Simulation summary

* fluorinated (-111) face of monoclinic-phase ZrO2 carrying 18.0 fluorine atoms per square nanometer, surface Zr atom (bonded to 5 F and 3 O; 1.8 Å below the surface's top heavy atom; one of 3 alike): PBEsol ΔSCF on r²SCAN+rVV10 geometries (remark: its lab check passed, but had no case like this; the surface is metastable, as it has a lower form; less sure for a transition metal in a compound) Zr 3d5/2 chemical shift referenced to the substrate's own Zr 3d5/2 line 0.85 eV